Calculated properties

Experimentally, bulk GeBi2Te4 (R-3m) has a band gap of 0.2 eV (0 K). With rVV10, we obtain for a sheet of GeBi2Te4 in R3m (1 layer) a calculated band gap of 0.39 eV. With r2SCAN meta-GGA, we obtain for Ga₃PAsSb in P3m1 a density of states within about 0.4 eV of the Fermi level of 0.028 states/eV per atom. Measurements on InSb (F-43m) find an ionisation energy of 4.8 eV (photoemission threshold). With r2SCAN+D3(BJ), we obtain for the wurtzite indium monoantimonide (112̄0) surface in P6₃mc (film thickness 9.2 Å) an ionization potential of 4.98 eV. With SevenNet-l3i5 (machine-learned potential), we obtain for InSc₃O₆ in R3 a volume of 12.3 Å³ per atom. Calculations on InGa₄As₂P₃ in P1 with GFN1-xTB (tight binding) yield a longitudinal speed of sound in a polycrystal of 4.969 km/s, a transverse speed of sound in a polycrystal of 2.723 km/s and an elastic Debye temperature of 316.2 K. Calculations on Se substituting for S (next to 4 W and 2 Zr) in ZrWS2 in Pmm2 (12.5% Se) with DFT (PBE) yield a density of states within about 0.4 eV of the Fermi level of 0.492 states/eV per atom. Calculations on the (110) surface of Cs3BrI2 in P4/mmm (12.5 Å film) with DFT-LDA yield an electron affinity of 1.78 eV. Calculations on the AlB₂P₃ (112̄0) surface in P3m1 (film thickness 6.8 Å) with r2SCAN meta-GGA yield an ionization potential of 5.60 eV. With DFT (PBEsol), we obtain for Ir₂PdNiGe₄ in Pm a formation energy of -0.40 eV per atom. Calculations on ZrAsBr in P3m1 with PBE+D3(BJ) yield a bulk modulus of 32 GPa. Calculations on P_Ge (site 1 of 7) in Ge₇Si₃ in Cm (1-in-21 replacement) with DFT (PBEsol) yield a substitution energy of 0.46 eV. Calculations on the half-Heusler ScAuSn (110) surface in F4̄3m (film thickness 4.5 Å) with PET-OMAD-S (machine-learned potential) yield a surface energy of 1.31 J/m². Calculations on a 2D sheet of WSTe in R3m (number of layers: 1) with PBE+D3(BJ) yield a mean electron effective mass of 0.62 electron masses. Calculations on Ta_Zr (site 2 of 2) in HfZr₂MoB₈ in Pmmm (25% Ta-doped) with r2SCAN meta-GGA yield a density of states within about 0.4 eV of the Fermi level of 0.251 states/eV per atom. Calculations on Si_B (next to 3 As and 1 Sb) in B₂AsSb in R3m (1-in-14 replacement) with DFT-LDA (remark: doubtful: the k-points may have missed a band edge, or a crossing of bands) yield a calculated widest gap near the Fermi level of 0.658 eV and a calculated gap between filled and empty levels of 0.000 eV. Calculations on the Co₂Pd (112̄0) surface in P3̄m1 (film thickness 6.6 Å) with r2SCAN meta-GGA yield a density of states within about 0.2 eV of the Fermi level of 0.825 states/eV per atom, a spin polarisation near the Fermi level of -67.04 % and a largest spin moment on one atom of 2.119 μB. Calculations on a neutral Mn-on-Cd antisite in CdMnSe2 in C2/m (32-atom cell, from the pure elements) with DFT (PBEsol) yield a formation energy of 0.35 eV. With DFT (PBEsol), we obtain for RuVO₄ in P2₁/c a volume of 9.1 Å³ per atom. Calculations on TaWTe4 in P-6m2 (under -3% of biaxial strain in the (0001) plane) with r2SCAN meta-GGA (remark: doubtful) yield a density of states within about 0.4 eV of the Fermi level of 0.471 states/eV per atom. Calculations on RuCo2 in P-3m1 with DFT-LDA yield a density of states within about 0.2 eV of the Fermi level of 1.556 states/eV per atom, a mean Fermi velocity of 3.121 10⁵ m/s, a spin polarisation near the Fermi level of -21.43 % and a largest spin moment on one atom of 1.326 μB. With MACE-MPA-0 (machine-learned potential), we obtain for the (110) surface of B11 TiAg in P4/nmm (8.1 Å film) a surface energy of 1.33 J/m². Calculations on the Ti₂CN (010) surface in C2/m (film thickness 4.5 Å) with r2SCAN meta-GGA (remark: doubtful: it includes the strain energy of another functional's geometry) yield a surface energy of 3.61 J/m². Calculations on TiMo₂TaS₈ in Pmm2 with GFN1-xTB (tight binding) yield a density of states within about 0.4 eV of the Fermi level of 0.597 states/eV per atom. With SevenNet-0 (machine-learned potential), we obtain for In3GaAlP5 in R3m (remark: without LO-TO splitting) a highest zone-center phonon frequency of 391 cm⁻¹.